When ZnIn2Ga2 (P4/mbm, tetragonal) is calculated with DFT (r2SCAN), the ΔHf is 0.10 eV/atom.

When PtBe12 (I4/mmm, tetragonal) is calculated with DFT (r2SCAN), the electronic density of states N(EF) with SO coupling is 0.13 per eV per atom and the spin-orbit-corrected cohesive energy E_coh is 3.99 eV/atom.